DFT results

At the DFT-r2SCAN level, BaSrCa<sub>2</sub>S<sub>4</sub> (Cmmm) shows a theoretical density of 3.330 g cm⁻³, a nearest-neighbor distance averaged over all atoms of 2.970 Å, a unit-cell parameter a of 8.497 Å, a b-axis length of 11.99 Å, a cell length c of 4.241 Å and an average distance from Sr to its 6 nearest neighbors of 2.941 Å.
According to DFT-r2SCAN, LiMgIrSn (F-43m) has a theoretical density of 8.775 g cm⁻³, a nearest-neighbor distance averaged over all atoms of 2.760 Å, a unit-cell parameter a of 6.374 Å and a mean distance between the iridium site and the 8 closest atoms of 2.760 Å.
At the DFT-r2SCAN level, Hf<sub>3</sub>TaCN<sub>3</sub> (Pm-3m) shows a theoretical density of 13.87 g cm⁻³, a nearest-neighbor distance averaged over all atoms of 2.259 Å, a unit-cell parameter a of 4.519 Å and a mean distance between the tantalum site and the 6 closest atoms of 2.259 Å.
According to DFT-r2SCAN, GaAl<sub>3</sub>Sb<sub>3</sub>As (Pmm2) has a theoretical density of 4.436 g cm⁻³, a nearest-neighbor distance averaged over all atoms of 2.571 Å, a unit-cell parameter a of 4.283 Å, a b-axis length of 8.567 Å, a cell length c of 6.028 Å and an average distance from As to its 4 nearest neighbors of 2.509 Å.
At the r2SCAN+rVV10 level, Ga<sub>2</sub>GeSb<sub>2</sub>Te<sub>7</sub> (P-3m1) shows a theoretical density of 6.377 g cm⁻³, a nearest-neighbor distance averaged over all atoms of 2.892 Å, a unit-cell parameter a of 4.142 Å, a cell length c of 23.63 Å and a mean distance between the gallium site and the 6 closest atoms of 2.902 Å.
At the DFT-r2SCAN level, MgLu<sub>2</sub>HfO<sub>6</sub> (R-3) shows a theoretical density of 8.691 g cm⁻³, a nearest-neighbor distance averaged over all atoms of 2.099 Å, a unit-cell parameter a of 5.544 Å, a cell length c of 13.97 Å and a mean distance between the lutetium site and the 3 closest atoms of 2.177 Å.
According to DFT-r2SCAN, Ga<sub>3</sub>AsBi<sub>2</sub> (P3m1) has a theoretical density of 6.735 g cm⁻³, a nearest-neighbor distance averaged over all atoms of 2.600 Å, a unit-cell parameter a of 4.334 Å, a cell length c of 10.64 Å and a mean distance between the bismuth site and the 4 closest atoms of 2.705 Å.
At the DFT-r2SCAN level, MgIrZn (I4mm) shows a theoretical density of 10.53 g cm⁻³, a nearest-neighbor distance averaged over all atoms of 2.618 Å, a unit-cell parameter a of 3.155 Å, a cell length c of 8.928 Å and a mean distance between the iridium site and the 14 closest atoms of 2.846 Å.